Computed values

WTc3N3Cl9 (space group Cm, #8); r2SCAN+U+rVV10; magnetic moment 0.00 μB per atom
ordered Cs0.5Li0.5F (space group C2/c, #15); r²SCAN; magnetic moment 0.00 μB per atom
MgCu2-type lanthanum dialuminide; GGA-PBEsol; magnetic moment 0.00 μB per atom
K2Sr2CuO2(CO3)2 (space group Cmce, #64); r²SCAN; magnetic moment 0.00 μB per atom
manganese(IV) fluoride (space group Pna2_1, #33); r2SCAN+U; magnetic moment 0.60 μB per atom
ordered RbI0.6Br0.2Cl0.2 (space group Imm2, #44); r2SCAN+rVV10; magnetic moment 0.00 μB per atom
Mn2MoO4 (space group Fd-3m); r2SCAN+U; magnetic moment 1.14 μB per atom
pyrochlore silver metaantimonate; GGA-PBE; magnetic moment 0.00 μB per atom
Cu2MgO4 (space group R-3m); r2SCAN+rVV10; magnetic moment 0.00 μB per atom
CoF2·2H2O (space group Imm2, #44); r2SCAN+U+rVV10; magnetic moment 0.00 μB per atom
Na2Sr2W3O12 (space group P1, #1); HSE; magnetic moment 0.00 μB per atom
LiFePdF6 (space group P-42_1m, #113); r2SCAN+U; magnetic moment 0.00 μB per atom
titanyl fluoride (space group P3_121, #152); r2SCAN+U; magnetic moment 0.00 μB per atom
ditungsten trinitride (space group P6_3/mmc, #194); r²SCAN; magnetic moment 0.00 μB per atom
KFe3Nb4O12 (space group Im-3, #204); r2SCAN+U (remark: the magnetic order is undecided); magnetic moment 0.00 μB per atom
Ca2AcRuO6 (space group P2_1, #4); r²SCAN; magnetic moment 0.00 μB per atom
KSr2Au3Bi3 (space group P6_3/mcm, #193); r²SCAN; magnetic moment 0.00 μB per atom
LiScBr4 (space group P2/c, #13); r2SCAN+rVV10; magnetic moment 0.00 μB per atom
Bi2O2(TeO3) (space group P2_1, #4); r2SCAN+D3; magnetic moment 0.00 μB per atom
Nb2RuB2 (space group P4/mnc, #128); GGA-PBE; magnetic moment 0.00 μB per atom
GeAsH4Cl3 (space group P1, #1); r2SCAN+D4; magnetic moment 0.00 μB per atom
SrAgBi (space group P6_3/mmc, #194); GGA-PBE; magnetic moment 0.00 μB per atom
U7Si2P (space group Cm); r²SCAN (remark: the magnetic order is undecided); magnetic moment 0.55 μB per atom
Y6Co6Ni16Zn (space group Fm-3m, #225); r²SCAN; magnetic moment 0.47 μB per atom
sodium yttrium bromide (space group P-31c, #163); GGA-PBE; magnetic moment 0.00 μB per atom
CrWO3 (space group R32, #155); r2SCAN+U; magnetic moment 0.00 μB per atom
Li2Lu2FeO5 (space group P2_1/m, #11); r²SCAN (remark: the magnetic order is undecided); magnetic moment 0.00 μB per atom
LiGaB2O5 (space group P-1, #2); r²SCAN; magnetic moment 0.00 μB per atom
Rh3Pb2S2 (space group R-3m, #166); r²SCAN; magnetic moment 0.00 μB per atom
LiHB2O4 (space group Pc, #7); GGA-PBE; magnetic moment 0.00 μB per atom
Na2SiSe3 (space group C2/m, #12); r²SCAN; magnetic moment 0.00 μB per atom
Sc5B4N3 (space group P-3m1, #164); GGA-PBE; magnetic moment 0.00 μB per atom